{"formula": "Tl2MoOF5", "sg": "I4mm", "xc": "r2SCAN+U+rVV10", "magnetisation [T]": 0.075}